Calculated properties

Calculations on F-43m ZnTe with [Ga_Zn] = 1.1×10²¹ cm⁻³ (6.25% of Zn sites) (periodic array of neutral dopants, at the undoped r2SCAN+rVV10 lattice, no spin-orbit coupling) with LAK on r2SCAN geometries (remark: not checked against measurements; its carriers are neither clearly free nor bound) yield a theoretical first moment of the majority-spin Ga s-derived in-gap band, measured from the VBM of 1.62 eV, a theoretical minimum energy of the majority-spin Ga s impurity band in the band gap, measured from the valence-band edge of 1.38 eV, a theoretical maximum energy of the majority-spin Ga s-derived gap states above the VBM of 1.70 eV, a filling of the majority-spin gallium s level in the gap of 100 % and a fraction of the majority-spin Ga s in-gap state localized on Ga of 30 %.